DFT results

compound & symmetry & theory & lowest optical phonon at the zone centre (negative if imaginary) [cm⁻¹] \\
\hline
MgCaGe₂P₄ & I4̄ & GGA-PBEsol & 85.45 \\